DFT results

Crystal & Symmetry & Case & Functional & Remark & γ$_{surf}$ [J m-2] \\
\hline
(110) ZrRuNiIn surface & F$\bar{4}$3m & 9.0-Å-thick slab & HSE12s & doubtful: it includes the strain energy of another functional's geometry & 1.64 \\
(100) Cu$_{3}$SbTe$_{4}$ surface & I$\bar{4}$2m & 9.0-Å-thick slab & PET-OMat-S (machine-learned potential) & - & 0.42 \\
(110) YScPd$_{2}$ surface & P4/mmm & 7.1-Å-thick slab & r2SCAN meta-GGA & - & 1.13 \\
KMnF4 & P21/c & (010) surface, 11.5 Å film & MACE-MPA-0 (machine-learned potential) & - & 0.36 \\
(10$\bar{1}$0) Sr$_{3}$PtGa$_{3}$Ge$_{2}$ surface & P$\bar{6}$2m & 18.6-Å-thick slab & N12 & doubtful: it includes the strain energy of another functional's geometry & 0.78 \\
(110) ScHfRhZn surface & P4mm & 9.1-Å-thick slab & r2SCAN meta-GGA & - & 1.56 \\
Mg3RhCu2 & P-3m1 & (10-10) surface, 11.4 Å film & HSE06 hybrid DFT & doubtful: it includes the strain energy of another functional's geometry & 1.21 \\
(10$\bar{1}$0) InTeS$_{2}$ surface & R$\bar{3}$m & 6.5-Å-thick slab & PET-OMAD-S (machine-learned potential) & - & 0.39 \\